DFT results

* Sr2ZnSi (Amm2): DFT-r2SCAN (remark: the magnetic order is undecided) largest atomic moment 0.04 μB, magnetisation 0.02 T, size of the spin polarisation at Fermi level 24 %